First-principles data

- orthorhombic Sc<sub>3</sub>IrAg<sub>2</sub> (Cmmm): Ziman's formula (on r2SCAN's electron-phonon coupling, with PBEsol's spin-orbit correction) rise of the phonon-limited resistivity with temperature at 300 K 0.352 % per K
- tetragonal Ta<sub>4</sub>N<sub>5</sub> (I4/m): Ziman's formula (on r2SCAN's electron-phonon coupling, with PBEsol's spin-orbit correction) rise of the phonon-limited resistivity with temperature at 300 K 0.360 % per K